Simulation summary

CsAg2PS4 (space group #5) by DD-r2SCANH with spin-orbit coupling => smallest vertical gap relative to the band gap E_g, both from DD-r2SCANH 0.09 eV
Cs2HgO2 (space group #139) by r2SCAN+rVV10 => heat of formation -1.20 eV atom⁻¹
3R-tantalum disulfide by rev-vdW-DF2 => total magnetic moment per atom 0.00 Bohr magnetons per atom
YSiB3O8 (space group #19) by DFT (LDA) => V/N 9.2 Å³/atom
LiSbTe2 (space group #166), temperature: 300, carriers: holes, doping: 19 by r2SCAN's bands with HSE06's correction to the gap (with spin-orbit coupling) => theoretical electronic band gap E_g with SOC included 0.85 eV
Li3Cu2P2 (space group R-3m) by DFT-PBEsol => phonon contribution to the resistivity at T = 300 K along the best-conducting axis 23.03 μΩ cm, maximum-to-minimum directional resistivity ratio 2.67, phonon-limited electrical resistivity at 77 K from the Ziman formula 5.27 μΩ cm, relative temperature coefficient of the electron-phonon resistivity, d(ln ρ)/dT, at 300 K 0.37 % per K, Drude relaxation time at 300 K 10.2 fs, PBEsol plasma energy 4.05 eV
LiCaF3 (space group #221) by DFT-r2SCAN => theoretical E_gap 7.36 eV
ordered K0.75Na0.25H (space group #221) by DFT-HSE06 => theoretical E_g (direct) 3.24 eV
MgAlB (space group #216) by r2SCAN, for the best-conducting or the mean polarisation => ħω at interband Im ε = 1 (best-conducting or mean polarization) 2.75 eV
Li6MgTiN4 (space group I-4) by DFT-r2SCAN => V/N 9.6 Å³/atom
tin(II) bromide iodide (space group #62) by r2SCAN+rVV10 => V/N 34.2 Å³/atom
ordered BaSnTe0.5S1.5 (space group #7) by DFT-r2SCAN => heat of formation -1.41 eV atom⁻¹
Zr(BO3)F (space group #51) by DFT-HSE06 => heat of formation -3.20 eV atom⁻¹
LaCuSb2 (space group #129), wavelength: 633, thickness: 10 by r2SCAN+rVV10 => chroma in the L*a*b* color space 1, α_sol (flat surface) 48 %, VLT of a 10 nm film 27 %, hyperbolic bandwidth 0.76 eV
SrIn4 (space group #87) by DFT-PBEsol => heat of formation -0.25 eV atom⁻¹
PbGa2Br8 (space group #12) by rev-vdW-DF2 => total magnetic moment per atom 0.00 Bohr magnetons per atom
Sr2SnI6 (space group R-3m) by r2SCAN+rVV10 => lowest optic-mode frequency ω_opt,min 15 1/cm, highest phonon frequency 163 1/cm
LaPSeS3 (space group #58) by DD-r2SCANH with spin-orbit coupling => theoretical E_gap 2.91 eV
Zr2NbIn (space group P4/mmm) by anisotropic Eliashberg theory in PBEsol => T_c obtained by solving the anisotropic Eliashberg equations 4.6 K
NaTlSe2 (space group I41/amd) by DFT-r2SCAN => electronic dielectric constant 9.77, lowest optic-mode frequency ω_opt,min -49 1/cm, max. Gamma-point phonon frequency (incl. LO/TO splitting) 216 1/cm, average Tl BEC 4.31 e, refractive index for light polarised along the slowest principal axis 3.15
Mg3Cu2Sn3 (space group P3m1) by DFT-r2SCAN => heat of formation -0.12 eV atom⁻¹
HgCd2Br6 (space group #12) by DFT-HSE06 => theoretical E_g (direct) 3.40 eV
bismuth tellurobromide (space group #62) by DFT-HSE06 => theoretical E_g (direct) 1.79 eV [observed: BiTeBr (P3m1): smallest direct gap 0.5 eV (295 K, absorption edge)]
In2Se5 (space group I4/m), temperature: 300 by Boltzmann equation in PET-MAD, on a structure that the potential relaxed and DFT didn't => relative coherence contribution to the lattice thermal conductivity at 300 K (BTE, machine-learned potential) 6 %, four-phonon scattering fraction for heat-carrying phonons at 300 K (BTE, MLIP) 15 %, MFP below which phonons contribute 50% of κ_lat at 300 K (ML potential, BTE) 31.5 nm
Pd2AgAuH2 (space group #65) by anisotropic Eliashberg theory in PBEsol => T_c obtained by solving the anisotropic Eliashberg equations 5.5 K
antiperovskite La3AlN by DFT-PBEsol => electrical resistivity at 300 K 32.3 μΩ cm
TlCu4Te4 (space group C2/m) by r2SCAN+rVV10 => lowest principal plasma energy 1.15 eV, α_sol (flat surface) 54 %, Q_LSP (−ε′/ε″) at 633 nm 0.00, reflectance (633 nm) 30 %, luminous transmittance in daylight (10 nm film) 71 %, difference in %R between polarizations (λ = 633 nm) 29 points
Mo3Mn (space group Pm-3n) by DFT-r2SCAN => site magnetic moment (max.) 3.13 μ_B, saturation magnetisation μ_0M_s 0.00 T, magnitude of the spin polarisation P at the Fermi energy 0.0 %, ferromagnetic stabilization energy relative to the lowest competing magnetic order -133 meV per magnetic atom
LiMnS2 (space group Pnnm) by DFT-r2SCAN => density 3.22 g/cm^3, energy above the lowest-energy combination of other phases -21 meV/atom, cohesive energy per atom 3.84 eV atom⁻¹
Rb2AuF (space group #140) by r2SCAN+rVV10 => total magnetic moment per atom 0.00 Bohr magnetons per atom
LaNi2Sb2 (space group P4/nmm) by DFT-r2SCAN => V/N 20.3 Å³/atom
LiZn3SbSe2 (space group #44) by DFT-r2SCAN => CBM effective mass 0.12 m0